r²SCAN predicts that Fr3Mg2F7 (I4/mmm) has a number of 2p electrons per fluorine atom in filled states of 5.8 and a F 2p-band center vs. VBM (occupied states) of -1.22 eV. r²SCAN+rVV10 predicts that RbSnGeTe3 (Cmcm) has a number of 4p electrons per rubidium atom in filled states of 6.0, a rubidium 4p band centre (filled states only, Fermi level at zero) of -11.90 eV, a number of 5s electrons per tin atom in filled states of 1.9, a tin 5s band centre (filled states only, Fermi level at zero) of -6.18 eV, a number of 5p electrons per tin atom in filled states of 1.9 and a number of 4s electrons per germanium atom in filled states of 1.6. r²SCAN+rVV10 gives Y2H2BrCl3 (P3m1) a number of 4d electrons per yttrium atom in filled states of 1.8, a number of 1s electrons per hydrogen atom in filled states of 1.2, a H 1s-band center vs. VBM (occupied states) of -2.04 eV, a number of 4p electrons per bromine atom in filled states of 5.3, a Br 4p-band center vs. VBM (occupied states) of -1.70 eV and a number of 3p electrons per chlorine atom in filled states of 5.4. r²SCAN predicts that LaFe2GeSi (I4mm) has a number of 5d electrons per lanthanum atom in filled states of 2.4, a lanthanum 5d band centre (filled states only, Fermi level at zero) of -2.63 eV, a number of 4f electrons per lanthanum atom in filled states of 0.2, a lanthanum 4f band centre (filled states only, Fermi level at zero) of -1.81 eV, a number of 3d electrons per iron atom in filled states of 6.7 and an iron 3d band centre (filled states only, Fermi level at zero) of -2.63 eV.